DFT results

[r²SCAN] BaNiO3 [P63mc], +1.5% uniaxial strain along [11-20] (remark: doubtful): ΔE vs. the undeformed cell = 1.282 meV per atom, longitudinal stress in uniaxial tension (+) or compression (−) = 2.045 GPa
[GGA-PBEsol] PtCuAl2 [I4/mmm, no. 139] (remark: without LO-TO splitting): highest Γ-point phonon frequency = 300 1/cm
[LDA] Y3Fe2Mg [P4/mmm, no. 123]: density of states N(E) averaged over approximately EF ± 0.2 eV = 1.234 states/eV per atom, max. atomic spin moment ms = 0.000 μB, spin polarization near EF = -54.66 %
[HSE12] HfTiN2O [I4mm, no. 107], biaxially strained by -0.8% in the (110) plane: calculated band gap = 2.43 eV
[GGA-PBEsol] NaLiAg2HfS4 [P-42m] (remark: doubtful): directionally averaged hole effective mass (harmonic mean) = 0.900 mₑ
[r²SCAN] Ca2AlIn3O8 [Pm, no. 6]: D_calc = 5.270 g/cc, average nearest-neighbour interatomic distance = 2.091 angstrom, a-axis length = 6.080 angstrom, b = 4.093 angstrom, c = 7.519 angstrom, lattice angle β of the conventional cell = 102.6 deg
[HSE] CsCo2P2 [I4/mmm] (remark: without LO-TO splitting): highest Γ-point phonon frequency = 416 1/cm
[r²SCAN] Ca2HfTiSb4 [P2/m, no. 10]: Ti-site bond length averaged over the 6 nearest neighbours = 2.853 angstrom
[GGA-PBEsol] SrLaAgIn [F-43m, no. 216]: volume per atom = 29.1 Å^3/atom
[mBEEF] Ag2MgGeTe4 [I-4]: volume per atom = 31.7 Å^3/atom
[HSE] L12 ZrPt3, biaxially strained by +0.75% in the (001) plane: calculated band gap = 0.00 eV
[LDA] BaSrCdAs2 [Cmc2_1, no. 36]: volume per atom = 28.7 Å^3/atom
[SevenNet-0 (machine-learned potential)] Cu6Zn2N [P4/mmm, no. 123]: elastic constant C44 = 10.25 GPa, Poisson's ratio νH in the Hill approximation = 0.417, longitudinal sound velocity vl (polycrystalline) = 4.091 km/s, transverse acoustic velocity vT in polycrystalline form = 1.540 km/s, Debye temperature derived from elastic moduli = 226.9 K
[r²SCAN] Ba2AgCuP2 [P-6m2]: D_calc = 5.647 g/cc, average nearest-neighbour interatomic distance = 2.803 angstrom, a-axis length = 4.365 angstrom, c = 9.054 angstrom, Ag-site bond length averaged over the 3 nearest neighbours = 2.520 angstrom
[r²SCAN] Sr2PtAl [R3m], -2% uniaxial strain along [11-20]: a-axis length = 4.364 angstrom, c = 25.19 angstrom, D_calc = 4.853 g/cc, average nearest-neighbour interatomic distance = 2.887 angstrom, minimum distance from Al to its nearest neighbors = 2.489 angstrom, distance from aluminum to the furthest atom in its first coordination sphere = 2.514 angstrom
[LDA] ordered Hg0.2Zn0.8S [I-4, no. 82]: calculated lowest direct bandgap = 1.251 eV
[PET-OMat-S (machine-learned potential)] Na2Te5 [C2/m, no. 12]: formation enthalpy = -0.40 eV atom⁻¹
[r²SCAN] Sc4SbTe4 [C2/m, no. 12], uniaxial strain ∥ [001]: -1%: calculated band gap = 0.00 eV
[r²SCAN] BaSrB2S5 [P1] (remark: doubtful): directionally averaged hole effective mass (harmonic mean) = 1.168 mₑ
[SevenNet-l3i5 (machine-learned potential)] Cs2Sr2PBi [P4mm], -1.5% biaxial strain in the (100) plane: volume per atom = 45.3 Å^3/atom
[r2SCAN+D4] NaCuC2 [P4/mmm, no. 123], uniaxial strain ∥ [100]: -1% (remark: doubtful): low-frequency dielectric constant = 6.4
[rVV10+SOC] CaF2-type PtAl2: density of states N(E) averaged over approximately EF ± 0.2 eV = 0.410 states/eV per atom, average electron speed at the Fermi level = 9.206 10⁵ m/s
[r²SCAN] NaAl2S3I [Cm, no. 8], biaxially strained by -2.25% in the (001) plane: lowest zone-centre optic mode frequency (negative when imaginary) = 40.55 1/cm, mean high-frequency relative permittivity = 3.760, long-wavelength index of refraction (isotropic average) = 1.939
[r2SCAN+D4] BaLaCuO4 [I4mm]: volume per atom = 13.9 Å^3/atom
[PET-MAD-S 1.6 (machine-learned potential)] HfNbCSn [P-6m2, no. 187]: volume per atom = 16.6 Å^3/atom
[TM] Sc2LaNi [P4mm, no. 99]: formation enthalpy = -0.06 eV atom⁻¹
[GGA-PBEsol] Pt3In4 [R-3m]: volume per atom = 19.2 Å^3/atom
[rMS-RPBEl] InGa2BP4 [Pm, no. 6], at the lattice parameters of InGa2BAs4: calculated band gap = 0.59 eV
[r²SCAN] Ta2TiVSi4 [Pmm2]: formation enthalpy = -0.32 eV atom⁻¹
[GGA-PBEsol] Sr9P5N [Cm, no. 8]: formation enthalpy = -0.95 eV atom⁻¹
[GGA-PBEsol] YSi2NbO8 [I-4m2, no. 119]: B0 = 208 GPa
[HSE] AuIrSe2 [R-3m, no. 166]: formation enthalpy = -0.39 eV atom⁻¹